Crystal & Space group & experiment & Functional & Result \\
\hline
CsLiPdF6 & P312 & - & DFT (PBEsol) & second-order elastic constant C$_{33}$ 48.24 GPa; second-order elastic constant C$_{44}$ 11.63 GPa; ν$_{VRH}$ 0.312; polycrystalline longitudinal sound velocity 3.215 km/s; aggregate shear-wave velocity V$_{S}$ 1.680 km/s; Debye temperature derived from elastic moduli 215.6 K \\
Ge$_{3}$C & R$\bar{3}$m, no. 166 & - & DFT (PBEsol) & second-order elastic constant C$_{33}$ 227.6 GPa; second-order elastic constant C$_{44}$ 53.07 GPa; ν$_{VRH}$ 0.243; Vickers hardness predicted by an empirical model 8.676 GPa; polycrystalline longitudinal sound velocity 5.522 km/s; aggregate shear-wave velocity V$_{S}$ 3.216 km/s \\
Ca2BN2Cl & R-3m & - & DFT (PBEsol) & second-order elastic constant C$_{33}$ 103.3 GPa; second-order elastic constant C$_{44}$ 15.98 GPa; ν$_{VRH}$ 0.330; polycrystalline longitudinal sound velocity 6.054 km/s; aggregate shear-wave velocity V$_{S}$ 3.050 km/s; Debye temperature derived from elastic moduli 394.7 K \\
AgLa$_{2}$ & P4/mmm, no. 123 & - & DFT (PBEsol) & second-order elastic constant C$_{33}$ 43.53 GPa; second-order elastic constant C$_{44}$ 27.19 GPa; isotropically averaged Drude plasma energy 3.832 eV; in-plane Drude plasma frequency 4.167 eV; intraband plasma frequency ω$_{p}$ (E ∥ c) 3.053 eV; product of resistivity and electron mean free path, averaged over directions 12.38 10⁻¹⁶ Ω m² \\
CuMg$_{2}$AlS$_{4}$ & I$\bar{4}$, no. 82 & - & DFT (PBEsol) & second-order elastic constant C$_{33}$ 88.34 GPa; second-order elastic constant C$_{44}$ 35.86 GPa; ν$_{VRH}$ 0.347; polycrystalline longitudinal sound velocity 6.158 km/s; aggregate shear-wave velocity V$_{S}$ 2.982 km/s; Debye temperature derived from elastic moduli 366.4 K \\
Ti$_{2}$GeN & R$\bar{3}$m, no. 166 & - & DFT (PBEsol) & second-order elastic constant C$_{33}$ 296.5 GPa; second-order elastic constant C$_{44}$ 42.31 GPa; isotropically averaged Drude plasma energy 5.300 eV; in-plane Drude plasma frequency 5.747 eV; intraband plasma frequency ω$_{p}$ (E ∥ c) 4.268 eV; product of resistivity and electron mean free path, averaged over directions 9.932 10⁻¹⁶ Ω m² \\
La3O4I & P4/mmm & - & DFT (PBEsol) & second-order elastic constant C$_{33}$ 66.00 GPa; second-order elastic constant C$_{44}$ 13.53 GPa; ν$_{VRH}$ 0.285; polycrystalline longitudinal sound velocity 3.940 km/s; aggregate shear-wave velocity V$_{S}$ 2.161 km/s; Debye temperature derived from elastic moduli 263.1 K \\
ScCoNiB$_{2}$ & I$\bar{4}$m2, no. 119 & - & DFT (PBEsol) & second-order elastic constant C$_{33}$ 373.4 GPa; second-order elastic constant C$_{44}$ 167.8 GPa; isotropically averaged Drude plasma energy 5.259 eV; in-plane Drude plasma frequency 4.489 eV; intraband plasma frequency ω$_{p}$ (E ∥ c) 6.531 eV; product of resistivity and electron mean free path, averaged over directions 9.693 10⁻¹⁶ Ω m² \\
OsTlCl$_{6}$ & R$\bar{3}$m, no. 166 & - & DFT (PBEsol) & second-order elastic constant C$_{33}$ 47.43 GPa; second-order elastic constant C$_{44}$ 10.67 GPa; maximum atom-resolved spin moment 1.499 μ_B; ν$_{VRH}$ 0.320; polycrystalline longitudinal sound velocity 2.017 km/s; aggregate shear-wave velocity V$_{S}$ 1.038 km/s \\
Sc4Al3N7 & R3m & - & DFT (PBEsol) & second-order elastic constant C$_{33}$ 507.6 GPa; second-order elastic constant C$_{44}$ 152.7 GPa; ν$_{VRH}$ 0.213; polycrystalline longitudinal sound velocity 10.20 km/s; aggregate shear-wave velocity V$_{S}$ 6.160 km/s; Debye temperature derived from elastic moduli 943.1 K \\
Mg$_{4}$IrRhGe$_{2}$ & P$\bar{6}$m2, no. 187 & - & DFT (PBEsol) & second-order elastic constant C$_{33}$ 137.9 GPa; second-order elastic constant C$_{44}$ 59.23 GPa; ν$_{VRH}$ 0.263; polycrystalline longitudinal sound velocity 5.273 km/s; aggregate shear-wave velocity V$_{S}$ 2.991 km/s; Debye temperature derived from elastic moduli 384.1 K \\
BaSrTe$_{2}$O$_{8}$ & R$\bar{3}$, no. 148 & - & DFT (PBEsol) & second-order elastic constant C$_{33}$ 40.79 GPa; second-order elastic constant C$_{44}$ 28.40 GPa; ν$_{VRH}$ 0.359; polycrystalline longitudinal sound velocity 3.354 km/s; aggregate shear-wave velocity V$_{S}$ 1.573 km/s; Debye temperature derived from elastic moduli 206.1 K \\
NbTiSi & I4/mmm & - & DFT (PBEsol) & second-order elastic constant C$_{33}$ 349.8 GPa; second-order elastic constant C$_{44}$ 99.47 GPa; ν$_{VRH}$ 0.284; polycrystalline longitudinal sound velocity 6.963 km/s; aggregate shear-wave velocity V$_{S}$ 3.825 km/s; Debye temperature derived from elastic moduli 510.0 K \\
VPd5Zn & P4/mmm & - & DFT (PBEsol) & second-order elastic constant C$_{33}$ 195.5 GPa; second-order elastic constant C$_{44}$ 101.3 GPa; ν$_{VRH}$ 0.315; polycrystalline longitudinal sound velocity 5.090 km/s; aggregate shear-wave velocity V$_{S}$ 2.643 km/s; Debye temperature derived from elastic moduli 358.3 K \\
HgAlAsSe & R3m, no. 160 & - & DFT (PBEsol) & second-order elastic constant C$_{33}$ 118.2 GPa; second-order elastic constant C$_{44}$ 22.96 GPa; ν$_{VRH}$ 0.317; polycrystalline longitudinal sound velocity 3.895 km/s; aggregate shear-wave velocity V$_{S}$ 2.015 km/s; Debye temperature derived from elastic moduli 228.4 K \\
ZrGa$_{2}$Al & P4/mmm, no. 123 & - & DFT (PBEsol) & second-order elastic constant C$_{33}$ 174.3 GPa; second-order elastic constant C$_{44}$ 57.36 GPa; isotropically averaged Drude plasma energy 7.208 eV; in-plane Drude plasma frequency 7.311 eV; intraband plasma frequency ω$_{p}$ (E ∥ c) 6.998 eV; product of resistivity and electron mean free path, averaged over directions 8.816 10⁻¹⁶ Ω m² \\
SrPbP & P4/nmm, no. 129 & - & DFT (r2SCAN) & second-order elastic constant C$_{33}$ 90.57 GPa; second-order elastic constant C$_{44}$ 18.56 GPa; ν$_{VRH}$ 0.266; polycrystalline longitudinal sound velocity 3.486 km/s; aggregate shear-wave velocity V$_{S}$ 1.968 km/s; Debye temperature derived from elastic moduli 209.3 K \\
NaBrCl2 & P63/mmc & - & DFT (PBEsol) & second-order elastic constant C$_{33}$ 58.95 GPa; second-order elastic constant C$_{44}$ 0.54 GPa; ν$_{VRH}$ 0.416 \\
Ag2AlBSe4 & I-4 & - & DFT (PBEsol) & second-order elastic constant C$_{33}$ 84.97 GPa; second-order elastic constant C$_{44}$ 15.12 GPa; ν$_{VRH}$ 0.386; polycrystalline longitudinal sound velocity 4.157 km/s; aggregate shear-wave velocity V$_{S}$ 1.792 km/s; Debye temperature derived from elastic moduli 217.4 K \\
SrMgAu$_{2}$Al$_{2}$ & P$\bar{3}$m1, no. 164 & - & DFT (PBEsol) & second-order elastic constant C$_{33}$ 89.37 GPa; second-order elastic constant C$_{44}$ 26.17 GPa; ν$_{VRH}$ 0.277; polycrystalline longitudinal sound velocity 3.992 km/s; aggregate shear-wave velocity V$_{S}$ 2.216 km/s; Debye temperature derived from elastic moduli 265.2 K \\
Ta$_{2}$Ti$_{2}$GeSi & P4mm, no. 99 & - & DFT (PBEsol) & second-order elastic constant C$_{33}$ 360.9 GPa; second-order elastic constant C$_{44}$ 85.19 GPa; isotropically averaged Drude plasma energy 4.140 eV; in-plane Drude plasma frequency 4.659 eV; product of resistivity and electron mean free path, averaged over directions 13.21 10⁻¹⁶ Ω m²; in-plane ρλ product 10.47 10⁻¹⁶ Ω m² \\
La$_{3}$ZnN$_{3}$ & P4/mmm, no. 123 & - & DFT (PBEsol) & second-order elastic constant C$_{33}$ 204.9 GPa; second-order elastic constant C$_{44}$ 58.38 GPa; ν$_{VRH}$ 0.268; polycrystalline longitudinal sound velocity 5.334 km/s; aggregate shear-wave velocity V$_{S}$ 3.001 km/s; Debye temperature derived from elastic moduli 382.1 K \\
ScZr2ZnN & P4/mmm & - & SG4 & second-order elastic constant C$_{33}$ 260.1 GPa; second-order elastic constant C$_{44}$ 86.16 GPa; ν$_{VRH}$ 0.228; polycrystalline longitudinal sound velocity 6.616 km/s; aggregate shear-wave velocity V$_{S}$ 3.926 km/s; Debye temperature derived from elastic moduli 505.3 K \\
ordered Zr$_{0.5}$Ti$_{0.5}$Al$_{3}$ & P$\bar{6}$m2, no. 187 & - & DFT (PBEsol) & second-order elastic constant C$_{33}$ 152.2 GPa; second-order elastic constant C$_{44}$ 67.46 GPa; ν$_{VRH}$ 0.261; polycrystalline longitudinal sound velocity 7.013 km/s; aggregate shear-wave velocity V$_{S}$ 3.987 km/s; Debye temperature derived from elastic moduli 520.3 K \\
Cs$_{2}$Ca$_{2}$AsSb & P4mm, no. 99 & - & DFT (PBEsol) & second-order elastic constant C$_{33}$ 30.41 GPa; second-order elastic constant C$_{44}$ 6.27 GPa; ν$_{VRH}$ 0.275; polycrystalline longitudinal sound velocity 2.936 km/s; aggregate shear-wave velocity V$_{S}$ 1.635 km/s; Debye temperature derived from elastic moduli 160.0 K \\
Na$_{2}$SrSnCl$_{6}$ & R3, no. 146 & - & B3LYP+SOC & second-order elastic constant C$_{33}$ 27.61 GPa; second-order elastic constant C$_{44}$ 10.59 GPa; ν$_{VRH}$ 0.316; polycrystalline longitudinal sound velocity 3.526 km/s; aggregate shear-wave velocity V$_{S}$ 1.828 km/s; Debye temperature derived from elastic moduli 196.3 K \\
BaSrZn & P4/mmm, no. 123 & - & DFT (PBEsol) & second-order elastic constant C$_{33}$ 26.98 GPa; second-order elastic constant C$_{44}$ 11.40 GPa; isotropically averaged Drude plasma energy 3.402 eV; in-plane Drude plasma frequency 3.691 eV; intraband plasma frequency ω$_{p}$ (E ∥ c) 2.732 eV; product of resistivity and electron mean free path, averaged over directions 18.41 10⁻¹⁶ Ω m² \\
Pt$_{2}$Pd$_{3}$ & I4/mmm, no. 139 & - & DFT (PBEsol) & second-order elastic constant C$_{33}$ 285.7 GPa; second-order elastic constant C$_{44}$ 79.02 GPa; ν$_{VRH}$ 0.379; polycrystalline longitudinal sound velocity 4.484 km/s; aggregate shear-wave velocity V$_{S}$ 1.979 km/s; Debye temperature derived from elastic moduli 271.5 K \\
AgInS$_{2}$ & P3m1, no. 156 & AgInS2 (chalcopyrite, I-42d): Debye temperature 201 K & DFT (PBEsol) & second-order elastic constant C$_{33}$ 147.6 GPa; second-order elastic constant C$_{44}$ 10.60 GPa; ν$_{VRH}$ 0.389; polycrystalline longitudinal sound velocity 4.174 km/s; aggregate shear-wave velocity V$_{S}$ 1.778 km/s; Debye temperature derived from elastic moduli 216.8 K \\
BaCo$_{2}$Si$_{2}$ & I4/mmm, no. 139 & - & hybrid DFT (HSE06) & second-order elastic constant C$_{33}$ 90.04 GPa; second-order elastic constant C$_{44}$ 57.94 GPa; ν$_{VRH}$ 0.191; polycrystalline longitudinal sound velocity 5.302 km/s; aggregate shear-wave velocity V$_{S}$ 3.276 km/s; Debye temperature derived from elastic moduli 407.6 K \\
HfWPtS$_{6}$ & P3m1, no. 156 & - & rVV10 & second-order elastic constant C$_{33}$ 44.87 GPa; second-order elastic constant C$_{44}$ 15.76 GPa; ν$_{VRH}$ 0.234 \\
V$_{4}$ZnAlN$_{2}$ & P$\bar{6}$m2, no. 187 & - & DFT (PBEsol) & second-order elastic constant C$_{33}$ 332.3 GPa; second-order elastic constant C$_{44}$ 133.5 GPa; ν$_{VRH}$ 0.221; polycrystalline longitudinal sound velocity 7.781 km/s; aggregate shear-wave velocity V$_{S}$ 4.654 km/s; Debye temperature derived from elastic moduli 682.0 K \\